Simulation summary

| compound | space group | system | method | computed bandgap [eV] |
|---|---|---|---|---|
| AgCu | P4/nmm, no. 129 | (101) face, 8.3-Å-thick slab | optPBE-vdW | 0.00 |